Pt<sub>3</sub>CoCa<sub>2</sub>Si<sub>4</sub> (space group P-4m2)
functional: r2SCAN
mean Bader charge (Ca): 1.42 e
mean Bader charge (Co): -0.17 e
mean Bader charge (Pt): -1.97 e
mean Bader charge (Si): 0.81 e

Zn<sub>5</sub>AuAg<sub>6</sub> (space group Immm)
functional: r2SCAN
unscreened plasma energy of free electrons: 8.09 eV
least unscreened plasma energy over polarisations: 7.64 eV
plasmonic quality −ε1/ε2 at 633 nm: 2.3
sunlight absorbed by an opaque piece: 16 %
daylight through a 10 nm film: 36 %
width of hyperbolic range: 0.00 eV

GaCu<sub>2</sub>Ti<sub>3</sub> (space group P4/mmm)
functional: r2SCAN
nearest neighbours (Ti–Cu): 2.69 Å
nearest neighbours (Ga–Ga): 2.79 Å

La2NiGeO6 (space group C2/m)
functional: r2SCAN+U
field gradient Vzz (La): -9.85 ×10²¹ V/m²
field gradient's asymmetry (La): 0.74
quadrupole coupling size (La): 49.1 MHz
highest NQR line (La): 9.90 MHz
field gradient Vzz (Ni): 0.157 ×10²¹ V/m²
field gradient's asymmetry (Ni): 0.11

Zn<sub>2</sub>CaBa<sub>3</sub> (space group P4/mmm)
functional: r2SCAN
mean Bader basin volume (Ba): 35.2 Å³
mean Bader basin volume (Ca): 57.9 Å³
mean Bader basin volume (Zn): 39.2 Å³

IrNiGe<sub>2</sub> (space group Pmn2<sub>1</sub>)
functional: r2SCAN
states at the Fermi level per eV per atom of its element (Ni 3d): 0.14
states at the Fermi level per eV per atom of its element (Ir 5d): 0.19
states at the Fermi level per eV per atom of its element (Ge 4s): 0.021
states at the Fermi level per eV per atom of its element (Ge 4p): 0.11

Al<sub>4</sub>Ni<sub>5</sub>Sc (space group P4/mmm)
functional: r2SCAN
plasma frequency: 5.72 eV
rms Fermi velocity: 5.37 ×10⁵ m/s
resistivity times mean free path: 8.72 ×10⁻¹⁶ Ω m²
lowest plasma frequency: 4.48 eV
highest plasma frequency: 6.25 eV
resistivity times mean free path along best axis: 7.60 ×10⁻¹⁶ Ω m²

Zn<sub>2</sub>MnP<sub>2</sub>O<sub>8</sub> (space group P-1)
functional: r2SCAN+U shifted to the HSE06 gap
refractive index at long wavelengths: 1.71
electronic permittivity: 2.91
refractive index at 589 nm: 1.72
birefringence at long wavelengths: 0.033
birefringence at 589 nm: 0.034
Abbe number: 64

CoTlKCl<sub>4</sub> (space group P2<sub>1</sub>/m)
functional: r2SCAN+U+rVV10
electron density of states mass: 12 m_e
effective density of conduction states at 300 K: 1.1e+21 per cm³
distance to the next conduction band of its spin: 0.00 eV
hole mass: 4.9 m_e
hole density of states mass: 6.2 m_e
effective density of valence states at 300 K: 3.8e+20 per cm³

Zn<sub>6</sub>NiMn (space group P4/mmm)
functional: r2SCAN
magnetic moment: 0.00 μB per atom

Ga<sub>3</sub>RuNi<sub>2</sub> (space group P4/mmm)
functional: r2SCAN
electrons per atom (filled shells, Ni 3d): 8.9
band centre from the Fermi level (filled shells, Ni 3d): -2.22 eV
electrons per atom (filled shells, Ru 4d): 7.6
band centre from the Fermi level (filled shells, Ru 4d): -2.42 eV
electrons per atom (filled shells, Ga 4s): 1.0
band centre from the Fermi level (filled shells, Ga 4s): -7.86 eV

PtBaAs<sub>2</sub> (space group P2/m)
functional: r2SCAN+rVV10
unscreened plasma energy of free electrons: 2.27 eV
least unscreened plasma energy over polarisations: 1.57 eV
lowest plasmon: 11.23 eV
sunlight absorbed by an opaque piece: 59 %
daylight through a 10 nm film: 34 %
width of hyperbolic range: 0.00 eV

MoOCl<sub>3</sub> (space group P2<sub>1</sub>/c)
functional: r2SCAN+U+rVV10
mean Bader charge (Mo): 2.24 e
mean Bader charge (O): -0.68 e
mean Bader charge (Cl): -0.52 e

Mn<sub>3</sub>K<sub>2</sub>Br<sub>8</sub> (space group C2/m)
functional: r2SCAN+U+rVV10
volume: 31.2 Å³ per atom

UI2Br4 (space group P-1)
functional: r2SCAN+rVV10
hole mass (at 4° from [10−1]): 1.2 m_e
hole mass (at 10° from [101]): 2.2 m_e
hole mass (at 4° from the normal to the ac plane): 14 m_e

MgCa<sub>4</sub>Ba (space group Pmma)
functional: r2SCAN
magnetic moment: 0.02 μB per atom

PdSrSb<sub>2</sub> (space group Cmcm)
functional: r2SCAN+rVV10
interband ε2 (3 eV): 8.5
interband ε2 (5 eV): 7.9

Cu2Al5 (space group C2/c)
functional: r2SCAN
colour CIELAB (L*): 90
colour CIELAB (a*): 1
colour CIELAB (b*): -3
colour CIELAB (C*): 3

TiMnRb<sub>2</sub>S<sub>4</sub> (space group Fddd)
functional: r2SCAN+rVV10
magnetic moment: 0.00 μB per atom

Ga<sub>2</sub>Ir<sub>2</sub>Y (space group P4/nmm)
functional: r2SCAN
resistivity times mean free path along worst axis: 26.0 ×10⁻¹⁶ Ω m²

Ga<sub>2</sub>Zn<sub>3</sub>Ag<sub>3</sub> (space group C2/m)
functional: r2SCAN
volume: 16.3 Å³ per atom

La4PtGa12 (space group Im-3m)
functional: r2SCAN
interband ε2 (3 eV): 13
interband ε2 (5 eV): 8.7

Rh<sub>3</sub>LaAs (space group I4mm)
functional: r2SCAN
reflectance (450 nm): 52 %
reflectance (550 nm): 54 %
reflectance (633 nm): 55 %
reflectance (650 nm): 55 %

YAgCl4 (space group P2/m)
functional: r2SCAN+rVV10
volume: 26.4 Å³ per atom

Ti2GaGe (space group P21/m)
functional: r2SCAN
absorption of a small sphere in water (400 to 700 nm): 15 μm²/μm³
absorption of a small sphere in water (700 to 1350 nm): 5.6 μm²/μm³

CrK<sub>4</sub>S<sub>4</sub> (space group P4<sub>2</sub>/nmc)
functional: HSE06
computed band gap: 2.19 eV

GeClF (space group P1)
functional: r2SCAN+rVV10
electron effective mass: 1.60 electron masses

Cu<sub>2</sub>K<sub>3</sub>HP<sub>4</sub>O<sub>14</sub> (space group P-1)
functional: r2SCAN+U
computed least direct gap: 2.73 eV

K3Pa2UN6 (space group C2/m)
functional: r2SCAN shifted to the HSE06 gap
refractive index at long wavelengths: 2.28
electronic permittivity: 5.19
refractive index at 589 nm: 2.37
birefringence at long wavelengths: 0.347
birefringence at 589 nm: 0.394
Abbe number: 17

ZrLi<sub>2</sub>K<sub>2</sub>S<sub>4</sub> (space group C2/m)
functional: r2SCAN shifted to the HSE06 gap
refractive index at long wavelengths: 2.24
electronic permittivity: 5.02
refractive index at 589 nm: 2.44
birefringence at long wavelengths: 0.145
birefringence at 589 nm: 0.252
onset of direct absorption at 1 per μm: 2.33 eV

Zn<sub>3</sub>Rh<sub>4</sub>Ge (space group I4/mmm)
functional: r2SCAN
interband ε2 (3 eV): 12
interband ε2 (5 eV): 4.7

RhF<sub>3</sub> (space group R-3c)
functional: r2SCAN+SOC
valence spin splitting: 0.00 meV
valence spin splitting coefficient α: 0.00 eV Å
conduction spin splitting: 0.00 meV
conduction spin splitting coefficient α: 0.00 eV Å